Formula & Symmetry & Case & Functional & Remark & Result \\
\hline
C dangling bond (backed by three Si, a C adatom over a second-layer C) near the interface of nitrided SiO2 on the polar faces of 4H-SiC & - & 0.5 Å into the amorphous SiO2 from interface 1, the Si face, (0001), of 4H-SiC against nitrided SiO2, total charge +1, reaction: C-H + H on an anion → bare C + H2 & HSE06 & one path at one site in one model; the bonds that change differ from those named; an end point may not be fully relaxed; more than one step, with one saddle converged; this method missed its lab check & energy of the transition state relative to the neutral dangling bond alone, H2 in the gas and a hole at the valence edge of 4H-SiC -1.59 eV \\
Al(CH$_3$)$_3$F(a) + MoOF$_3$(a) → Al(CH$_3$)$_2$F(a) + MoO(CH$_3$)F$_3$(a) on a Mo(110) surface & - & - & harmonic transition-state theory on optB88-vdW//rev-vdW-DF2 & the same calculation in rev-vdW-DF2 missed its lab check on barriers; a lower minimum lies just before the saddle; only an estimate, as no saddle converged; further bonds break past the saddle & log10 of the forward rate constant in site⁻¹ s⁻¹ at 200 °C and unit coverages 8.0; log10 of the forward rate constant in site⁻¹ s⁻¹ at 300 °C and unit coverages 8.8; log10 of the forward rate constant in site⁻¹ s⁻¹ at 400 °C and unit coverages 9.3 \\
HfCd & P4/nmm & r2SCAN structure & r2SCAN + Boltzmann transport with a constant mean free path & this method missed its lab check; a component's sign depends on the scattering that is assumed & ordinary R$_H$ at 295 K (H ∥ a, low-field limit, negative if electron-like) 5.69 ×10⁻¹⁰ m³/C; low-field ordinary Hall coeff. (295 K, B ∥ c, n-type negative) -1.45 ×10⁻¹⁰ m³/C; directional mean of the ordinary Hall coefficient for ω$_{cτ}$ ≪ 1 at 295 K (R$_H$ < 0 for electrons) 3.31 ×10⁻¹⁰ m³/C \\
reaction RuCp2* → Ru(cyclo[CCHCHCHCH])(Cp)* + H* on Ru(10-11) & - & - & optB88-vdW//rev-vdW-DF2 & the same calculation in rev-vdW-DF2 missed its lab check & E$_a$ from the adsorbed reactant 0.46 eV; E$_{TS}$ − E(gas-phase reactant) -0.81 eV \\
the reaction SiH2CH2CHCH2* → SiHCH2CHCH2* + H* on Si-terminated MnP-type RhSi(011) (axes b < a < c) & - & - & RPBE//rev-vdW-DF2 & not checked against measurements & reaction energy with each species adsorbed separately -0.34 eV \\
w-ZnO:Mg with Mg at 66.7% of cation sites & - & zero pressure, single Mg$_{32}$Zn$_{16}$O$_{48}$ SQS realization, lowest switching path found with all atoms free to move independently, 48 f.u. & PBEsol & not checked against measurements; the path passes a structure below both polar states; its saddle is one of uniform reversal & ΔE$_{sw}$ (switching barrier) 19.2 meV per formula unit \\
a-InGaZnO (In:Ga:Zn = 1:4:1) & - & Ga atom (bonded to 5 O; 3.46 Å from the defect) at an O vacancy holding one H (charge -1; as H on metal; the missing O was bonded to 1 In and 2 Ga; nearest metals Ga at 1.7 Å, In at 1.8 Å, Ga at 2.3 Å, Ga at 3.2 Å and Ga at 3.3 Å) & r2SCAN & such values missed their lab check; a learned potential made the glass; metals trap two of the electrons, and in HSE06 such forms are almost never as stable as charge +1 & C_Q (e²qQ/h) of ⁷¹Ga -17.9 MHz; electric-field-gradient (EFG) asymmetry η 0.45 \\
wurtzite beryllium monoxide & - & $\mathrm{V_{Be}}$-$\mathrm{V_{O}}$ pair, most favourable atomic arrangement for each defect charge & r2SCAN & not checked against measurements & trace of the relaxation volume tensor for q = -1, E$_F$ at the VBM 2.6 Å^3; relaxation volume in charge state -1 with the Fermi level at the conduction band minimum -5.3 Å^3; slope of defect formation energy vs. (001) biaxial tensile strain, charge state -1, Fermi level at VBM -122 meV/%; rate of change of the formation energy with uniaxial-stress tensile strain along [100], q = -1, Fermi energy at the valence band edge, lowest value over orientations -47 meV/%; formation energy change per unit tensile strain under [100] uniaxial stress, highest value over orientations, q = -1, E$_F$ at the valence band maximum -45 meV/% \\
indium gallium zinc oxide & No. 10 & $\mathrm{Ga_{Zn}}$-$\mathrm{V_{In}}$ pair, Ga and Zn ordered in rows, charge -1, spin 1/2, on the In site with 6 O at a mean 2.19 Å, about Cs symmetry, nucleus: Ga with 4 O at 1.81 to 1.90 Å, part of the defect, 5.72 Å from the atom with the most spin & HSE06 & the isotropic part lacks core polarization & A$_{iso}$(⁶⁹Ga) 0.00 MHz; anisotropic part (A∥ − a$_{iso}$)/2 of the ⁶⁹Ga hyperfine interaction 0.10 MHz \\
amorphous Al2O3 with 7.2 OH per nm² & - & dicarbonyl(methylcyclopentadienyl)(nitrosyl)molybdenum adsorbed on a full inhibitor layer of acetic acid (bound by AcOH + OH* → C2H3O2* + H2O; 5.4 per nm²), 1.11 nm² cell & optB88-vdW//r2SCAN+rVV10 & not checked against measurements; one patch of a glass that a learned potential made; the reference layer relaxed to a lower form; the slab has a lower form & adsorption energy of the intact molecule, negative when bound -0.83 eV \\
uncovered Mo(110) vs. NH$_2$/NH-terminated amorphous Si$_3$N$_4$ (4.3 and 4.3 per nm² respectively) & - & initial uptake of bis(ethylbenzene)molybdenum after the inhibitor bis(dimethylamino)dimethylsilane (100 Pa; a layer with a one-molecule gap in each cell wherever it stays), precursor pressure at the surface 10 Pa & transition-state theory on r2SCAN+rVV10 (no better than guessing on published processes) & this method missed its lab check on sticking probabilities; first steps on ideal surfaces, not a film's selectivity; one patch of a glass that a learned potential made; the slab has a lower form; this approach missed its lab check on selectivity; uptake on Mo(110) may be too high; uptake on Si3N4 is rough & log10 of the ratio of the uptake rate on Mo(110) to that on Si$_3$N$_4$ at 150 °C 18.2; log10 of the ratio of the uptake rate on Mo(110) to that on Si$_3$N$_4$ at 250 °C 16.1; log10 of the ratio of the uptake rate on Mo(110) to that on Si$_3$N$_4$ at 350 °C 14.6 \\
a shorted capacitor of polar (Pca21) Hf0.5Zr0.5O2 (001) between W(110) electrodes & - & 8 cation planes thick, ordered alloy, bcc W strained to fit the film, abrupt single-domain model, polarization counted from cubic fluorite, with 1/2 O added for each outermost cation at its top interface, polarized toward the top interface & RPBE on r2SCAN+rVV10 geometries & not checked against measurements & n-type Schottky barrier shift at the top interface with respect to the stoichiometric case -0.45 eV \\
Ti$_4$P$_3$ & No. 220 & - & rev-vdW-DF2 & - & highest phonon wavenumber, LO-TO splitting not included 396 cm^-1; ZPE 0.048 eV per atom; molar vibrational entropy at 298 K (per mole of formula units) 162.2 J/(mol K) \\
molecular O$_2$ at an interstitial site in a-In-Ga-O (In:Ga atomic ratio 1:1) & - & adjacent to a void, where the charge 0 state is a triplet O$_2$ molecule with no metal bound to either O & r2SCAN & a learned potential made the glass; not checked against measurements, and a related check on crystals missed; one site in one model; includes a lasting rearrangement of the glass & charge-state transition level (0/2-) under the CBM 0.48 eV; charge-state transition level (-/2-) under the CBM 0.85 eV \\
bare β-Ga$_2$O$_3$ (010) surface & - & F atom (in C5HF6O2; bonded to C; F-C 1.35 Å; one of 3 alike) of reacted hexafluoroacetylacetone (enol) (split into C5HF6O2 (on Ga and O) and H (on O)), areal coverage of 0.73 per square nanometer & HSE06 ΔSCF on r2SCAN+rVV10 geometries & not checked against measurements; the surface is metastable, as it has a lower form; other products may be lower & F 1s BE shift (ref. C-bonded F in Hhfac gas, 1.35 Å from its non-H neighbor) -1.16 eV \\
SiH3(NMe2) adsorbed on Si(111), with one H on each top Si atom & - & coverage 0.87 × 10¹⁴ cm⁻², molecular state & r2SCAN+rVV10 & not checked against measurements & adsorption energy (negative if bound) -0.28 eV \\
BaIrIn$_4$ & No. 51 & r²SCAN geometry, b < c < a setting & r2SCAN + SOC & - & v$_F$ (Fermi-surface average) 6.01 ×10⁵ m/s \\
gas-phase dissociative ionization e⁻ + Ta(NtBu)F2 → TaF2⁺ + NtBu + 2 e⁻ & - & - & PBE0-D3(BJ)//ωB97X-D3(BJ) & not checked against measurements & 0 K thermochemical threshold energy 13.92 eV \\
gaseous tricarbonyl(1,3-cyclohexadiene)ruthenium (Ru(chd)(CO)3) & - & C atom (bonded to H, 2 C and Ru; C-C 1.41 to 1.43 Å, C-Ru 2.19 Å; one of 2 alike), free gas-phase molecule & PBEsol ΔSCF on r2SCAN+rVV10 geometries & its lab check passed, but lacked some of these elements & C 1s binding energy (referenced to the vacuum level, calibrated to one measured line) 290.99 eV; C 1s CLS relative to C coordinated to 4 H in an isolated CH$_4$ molecule 0.15 eV \\
GaAs (F-43m) with C on 6.25% of the As sites (1.4×10²¹ cm⁻³) & - & periodic array of neutral dopants, at the undoped r2SCAN lattice, no spin-orbit coupling & r2SCAN & the same calculation in HSE06 missed its lab check & calculated band-gap change ΔE$_g$ for jellium hole doping of the pure host to the same carrier concentration 0.012 eV; shift of the absorption edge to higher energy in the dopant-free host with the same number of holes in jellium 0.650 eV; hole effective mass from the plasma frequency (undoped host in jellium, same p) 0.439 m_0; ħω_p (unscreened, undoped host with jellium background, equal hole density) 2.08 eV \\
CO$_2$(ads) on CoAl(110) with Al/Co termination & - & - & rev-vdW-DF2 & - & shortest adsorbate-to-substrate O–Al bond distance 1.91 Å; shortest adsorbate-to-substrate O–Co bond distance 2.22 Å; shortest adsorbate-to-substrate C–Co bond distance 1.88 Å; shortest adsorbate-to-substrate C–Al bond distance 2.28 Å; maximum O-C bond length within the adsorbate 1.34 Å \\
gaseous Co(PF3)3 & - & name: tris(trifluorophosphine)cobalt & ωB97M-V without VV10//ωB97X-D3(BJ) & - & dipole moment μ 0.23 D \\
a-HfO$_2$ (6.7 OH/nm²) & - & reaction [C5H7O2]* + Hf(NEtMe)4 → NEtMe* + [C5H7O2]Hf(NEtMe)3* (Hf(NEtMe)4 = tetrakis(ethylmethylamido)hafnium) at a full inhibitor layer of acetylacetone (enol) (bound by Hacac + OH* → C5H7O2* + H2O; 3.3 per nm²), in-plane cell area 1.19 nm² & r2SCAN+rVV10 & not checked against measurements; a product has no bond to the surface, and might desorb; one patch of a glass that a learned potential made & reaction energy with the products still adsorbed, referenced to the separated reactants -0.54 eV \\
cleavage of the Ge–Ge bond in the Ge cluster model GeH$_2$F-GeH$_3$ by aqueous OH⁻ & - & 3 additional explicit H₂O, etchant at 1 mol L⁻¹, associative reaction path & ωB97M-V/C-PCM//B3LYP-D4 & this method missed its lab check & Gibbs free energy of the reactant complex relative to the separated reactants at 25 °C 44.3 kJ mol⁻¹; G$_{rel}$ of the 1st intermediate (adduct, T = 25 °C, referenced to separated reactants) -14.2 kJ mol⁻¹; Gibbs energy of the 2nd intermediate with respect to the infinitely separated reactants at 25 °C (bond ruptured, new group attached to the centre) 49.5 kJ mol⁻¹; free energy of the third activated complex (H transfer) relative to the sum of the individual reactant free energies at 25 °C 63.2 kJ mol⁻¹; G$_{rel}$ of the product complex (25 °C, reference: infinitely separated reactants) -23.4 kJ mol⁻¹ \\
O interstitial in an amorphous Ga-Zn mixed oxide (Ga:Zn = 5:1 by moles of metal) & - & at a site where it rests at charge 0 as a peroxide ion, with O bonded to Ga at 1.94 Å, Ga at 2.27 Å, and O bonded to Ga at 1.92 Å, Zn at 2.25 Å, Ga at 2.32 Å & r2SCAN & a learned potential made the glass; not checked against measurements, and a related check on crystals missed; one site in one model & charge-state transition level (0/2-) referenced to the VBM 0.57 eV \\
α-cristobalite SiO2(101) with 4.9 F per nm² & - & etch step (*O)3SiF + CF2(g) → (*O)2SiF-CF2-*O (CF2 inserting into the Si-O back bond), 1.63 nm² cell & HSE06-D3(BJ)//r2SCAN+rVV10 with a ωB97M-V cluster correction & not checked against measurements & initial-state adsorption energy E$_{ad}$ (negative for binding) -0.19 eV; product energy minus the sum of the isolated reactant energies -0.43 eV \\
gaseous VF5 & - & name: vanadium pentafluoride & ωB97X-D3(BJ) & - & shortest center-to-ligand V-F distance 1.697 Å; longest center-to-ligand V–F distance 1.737 Å; smallest angle between two V–F bonds at the same V atom 90 degrees; ∠(F–V–F)_max 180 degrees \\
Ba$_2$TiO$_4$ in the Ruddlesden-Popper structure & - & (001) film at 0% biaxial strain, space group Fmm2, the ideal Ruddlesden-Popper cell's axes a ≤ b & PBEsol on r2SCAN+rVV10 geometries & this method missed its lab check & clamped-ion permittivity ε$_∞$,a 5.25; ε$_∞$ along b 5.25; high-frequency relative permittivity parallel to the c axis 5.01 \\
reaction NH$_3$* + I* → NH$_2$* + HI* on the Al/Ir-terminated IrAl(110) surface & - & - & rev-vdW-DF2 & this method missed its lab check & activation energy relative to the separately adsorbed reactants 1.72 eV \\
wurtzite AlN with Dy on 16.7% of the cation sites & - & stress-free, one quasi-random Al40Dy8N48 cell & HSE06 on r2SCAN+rVV10 geometries & this method missed its lab check; 4f levels left out & calculated band gap (counting any defect levels) 4.61 eV \\
single Zr atom on freestanding monolayer h-BN with a tetravacancy (one N and its three nearest neighbours missing) & - & - & RPBE on r2SCAN+rVV10 geometries & the same calculation in r2SCAN+rVV10 missed its lab check & E$_b$ at the lowest-energy site, relative to the free atom (positive = bound) 12.32 eV; energy at the global minimum site vs. adatom on the pristine sheet -11.85 eV \\
decomposition of chemisorbed or physisorbed AlFI to surface-bound AlF and I on Al/Ni-terminated NiAl(110) & - & - & optB88-vdW//rev-vdW-DF2 & the same calculation in rev-vdW-DF2 missed its lab check & E$_a$ from the adsorbed reactant 0.21 eV \\